{"formula": "α-cristobalite SiO2(101) with 4.9 single silanols per nm²", "case": "tricarbonyl(trimethylenemethane)ruthenium adsorbed on a full inhibitor layer of (dimethylamino)trimethylsilane (bound by SiMe3(NMe2) + H* → SiC3H9* + C2H7N; 2.5 per nm²), 1.63 nm² cell, gas at 10 Pa", "xc": "transition-state theory on ωB97M-V//r2SCAN+rVV10", "remark": "not checked against measurements; with estimated vibrations", "log10 θ_eq of the intact molecule at 250 °C, neglecting reactions": -9.5}
{"formula": "amorphous HfO2 with 6.7 OH per nm²", "case": "HfCl4 adsorbed on a full inhibitor layer of butyl(dimethylamino)dimethylsilane (bound by SiMe2(nBu)(NMe2) + H* → SiC6H15* + C2H7N; 2.5 per nm²), less one molecule per cell,, 1.19 nm² cell, gas at 10 Pa", "xc": "transition-state theory on optB88-vdW//r2SCAN+rVV10", "remark": "not checked against measurements; one patch of a glass that a learned potential made; with estimated vibrations", "log10 θ_eq of the intact molecule at 250 °C, neglecting reactions": 0.0}
{"formula": "bare Ru(0001)", "case": "(cyclopentadienyl)tris(dimethylamido)hafnium adsorbed on a full inhibitor layer of (dimethylamino)trimethylsilane (bound by SiMe3(NMe2) → SiC5H14N* + ½ H2; 1.9 per nm²), 1.57 nm² cell, gas at 10 Pa", "xc": "transition-state theory on rev-vdW-DF2//r2SCAN+rVV10", "remark": "not checked against measurements; with estimated vibrations", "log10 θ_eq of the intact molecule at 250 °C, neglecting reactions": -9.8}
{"formula": "clean (100) surface of TiN", "case": "(ethylcyclopentadienyl)(pyrrolyl)ruthenium adsorbed on a full inhibitor layer of acetic acid (bound by AcOH → C2H3O2* + ½ H2; 5.6 per nm²), less one molecule per cell,, 1.78 nm² surface unit cell, gas-phase pressure of 10 Pa", "xc": "transition-state theory on rev-vdW-DF2//r2SCAN+rVV10", "remark": "not checked against measurements; its electronic state is in doubt; with estimated vibrations", "log10 θ_eq of the intact molecule at 250 °C, neglecting reactions": -2.8}
{"formula": "clean W(110) surface", "case": "H2O adsorbed on a full inhibitor layer of butanethiol (bound by BuSH → C4H9S* + ½ H2; 6.1 per nm²), 1.48 nm² surface unit cell, gas-phase pressure of 10 Pa", "xc": "transition-state theory on optB88-vdW//r2SCAN+rVV10", "remark": "r2SCAN+rVV10 missed its lab check on layers' densities and losses; includes a rearrangement of the surface", "log10 θ_eq of the intact molecule at 250 °C, neglecting reactions": -12.2}